We ran DFT-r2SCAN on an In atom (with a share of the trapped electrons; neighbours O at 2.09, 2.10 and 2.18 Å; nearest metal In at 2.81 Å; 2.47 Å from the defect) at an O vacancy holding one H (charge -1; as H on metal; the missing O was bonded to 3 In and 1 Zn; nearest metals Zn at 2.1 Å, In at 2.3 Å, In at 2.5 Å, In at 2.5 Å and In at 2.8 Å) in underdense amorphous InGaZnO₄ of density 5.53 g/cm³ (remark: such values missed their lab check, which had only other elements; a learned potential made the glass; it may ionize in a larger cell; metals trap two of the electrons, and in HSE06 such forms are almost never as stable as charge +1) and found that its quadrupole coupling C_Q of ¹¹⁵In is 289 MHz and its field-gradient asymmetry η is 0.44.

We ran B3LYP-D4/C-PCM on the second transition state in the aqueous oxidation of the Si-H bond of SiF3-H by H2O2 with NH3 (3 further explicit waters, etchant at 1 mol/L, its parts already together, multistep oxidation; at this point: Si-O forms) and found that its Si-H distance (bond to the leaving group) is 1.475 Å, its magnitude of the imaginary frequency is 56 cm-1, its Si-O distance (forming bond) is 2.751 Å and its angle between the forming bond and the bond to the leaving group is 75 degrees.

We ran HISS on oxygen interstitial near the heterointerface of an amorphous HfO₂ film on amorphous Al₂O₃ (0.1 Å into the amorphous Al2O3 from interface 2, bonded to 1 Al + 2 Hf + 1 O at charge 0, bonded to 1 Al + 2 Hf at charge -2) (remark: one site in one model; not converged with the cell's size; the same calculation in HSE06 missed its lab check) and found that its effective correlation energy U (charge -1) is -0.76 eV.

When a pair made of aluminum-site hafnium and a vacant aluminum site (Hf_Al–Va_Al) in α-Al₂O₃ (charge -1, spin 1/2, about C1 symmetry, nucleus: O with 3 Al at 1.87 to 1.99 Å, with the most spin) is calculated with DFT-HSE06, the principal ¹⁷O hyperfine value (smallest in size) is 70.7 MHz, the principal ¹⁷O hyperfine value (middle in size) is 70.8 MHz, the principal ¹⁷O hyperfine value (largest in size) is -302 MHz and the core-polarization part of the isotropic ¹⁷O hyperfine coupling is 104 MHz.

We ran optB88-vdW//rev-vdW-DF2 on NiCp(NO) adsorbed on Ni/Si-terminated NiSi(111) precovered with 2.6 N(CH3)2 per nm² (1.16 nm² cell) (remark: the same calculation in rev-vdW-DF2 missed its lab check on clean surfaces; the layer rearranges into a higher form than its reference, and a lower one may exist; an adsorbed state may be short-lived) and found that its adsorption energy (negative if bound) is -2.25 eV and its change in adsorption energy from the clean surface (positive if weaker) is 0.61 eV.

We ran PW6B95-D3(BJ)//ωB97X-D3(BJ) on the metathesis reaction WBr₅ + TiCl₄ → WBr₄Cl + TiBrCl₃ in the gas phase (remark: not checked against measurements; strong spin-orbit coupling is left out) and found that its transition-state enthalpy at 298 K (relative to the separated reactants, doublet path, step 2 of 2) is -28.2 kJ/mol.

We ran DFT-r2SCAN on interstitial germanium near the interface of a HfO₂/SiO₂ stack on Si₀.₇₅Ge₀.₂₅(001) strained to the Si lattice (0.3 Å into the Si0.75Ge0.25 from interface 4, the lower (001) face of Si0.75Ge0.25 against SiO2, bonded to 3 Ge + 2 Si at charge +2, bonded to 1 Ge + 1 H + 1 Si at charge -1) (remark: one site in one model; one charge is only metastable; the same calculation in HSE06 missed its lab check) and found that its transition level above valence band of Si0.75Ge0.25 (+2/+1) is -0.22 eV.

When a pair made of hafnium-site titanium and a vacant oxygen site (Ti_Hf–Va_O) in zircon-type HfSiO₄ (charge -2, spin 1, about Cs symmetry, nucleus: O with 1 Si at 1.61 Å, 1 Hf at 2.17 Å and 1 Ti at 2.21 Å, 2.21 Å from the atom with the most spin, mean of 2 alike) is calculated with DFT-HSE06, the isotropic ¹⁷O hyperfine coupling a is 2.31 MHz, the axial ¹⁷O hyperfine coupling b (A∥ = a + 2b) is -0.58 MHz, the quadrupole coupling eQVzz/h of ¹⁷O is -2.90 MHz, the field-gradient asymmetry η is 0.84, the net spin on the atom (in its Voronoi cell) is 0.024 electrons and the net s spin on the atom (in its PAW sphere) is -0.001 electrons.